Computed values

According to r2SCAN+U, SnMnF6 (space group R-3) has a heat of formation of -2.9 eV atom⁻¹.
According to HSEsol, ZnCdS2 (space group I-42d) has a heat of formation of -0.9 eV atom⁻¹.
At the DFT-r2SCAN level, SnZnGd (space group P3m1) shows a heat of formation of -0.6 eV atom⁻¹.
At the DFT-r2SCAN level, KHS (space group P2_1/m) shows a heat of formation of -0.9 eV atom⁻¹. In the lab, KHS (R-3m) shows a formation enthalpy of -63.2 kcal/mol (298 K).